First-principles data

| Formula | Space group | Case | Method | Remark | IP [eV] |
|---|---|---|---|---|---|
| antimony telluride(001) | C2/m | - | r2SCAN+rVV10 | - | 5.13 |
| silver gallium telluride(110) | I4̄2d | - | DFT-r2SCAN | - | 5.39 |
| BiSc3S6 | P21/m | (20-1) surface | r2SCAN+rVV10 | - | 5.43 |
| RbY(TeO₃)₂(101) | Pnma | - | DFT-r2SCAN | - | 5.31 |
| CuIn₂AsTe₂(001) | I4̄m2 | - | DFT-r2SCAN | - | 4.88 |
| Li₄WO₅(110) | I4 | - | DFT-r2SCAN | - | 5.87 |
| tricalcium uranate(011̄2) | R3̄ | - | r2SCAN+rVV10 | - | 4.62 |
| K2Ni3Se4 | Fddd | (001) surface, no spin | r2SCAN+rVV10 | - | 3.22 |
| t-hafnium oxide(102) | - | - | DFT-r2SCAN | - | 7.21 |
| In₂HfS₃(101̄) | P2₁/m | - | DFT-r2SCAN | - | 4.94 |
| CaSn2As2 | R-3m | (0001) surface | r2SCAN+rVV10 | - | 3.77 |
| Y₂MoO₃(SeO₃)₃(001) | P1̄ | - | r2SCAN+rVV10 | - | 7.37 |
| Cu₆MoO₈(111) | Pm3̄ | - | DFT-r2SCAN | - | 5.22 |
| SrNdGaO4 | I4mm | (110) surface | DFT-r2SCAN | 4f levels left out | 6.02 |
| KTl₂MoF₆(100) | Fm3̄m | - | r2SCAN+U | - | 4.72 |
| ScSbS3 | Pnma | (001) surface | DFT-r2SCAN | - | 6.04 |